Simulation summary

DFT (r2SCAN) predicts that a S atom occupying a Cl lattice site (SCl) in AsCa₃Cl₃ [Pm3̄m] (1 of 12 replaced) has a ΔE_sub of 2.26 eV.